Calculated properties

With DFT-HSE06, we obtain for N_O-H complex near the a-HfO2/a-In2O3 interface (depth in a-In2O3 = 0.6 Å, relative to interface 1) (remark: one site in one model; shallow levels aren't counted; the passivant doesn't stay bonded at the defect; includes a wider rearrangement of the stack; a more oxidized form may be more stable; its depth differs with its charge) a lowest-formation-energy charge state with the Fermi level at the valence band edge of amorphous In2O3 of 6 e and a stable charge state at the CBM of amorphous In2O3 of 0.00 e.